Calculated properties

With HSE06+D3, we obtain for monoclinic Pt$_2$TiS$_2$Se$_4$ (Cm, #8) a calculated band gap E$_g$ of 1.1 eV.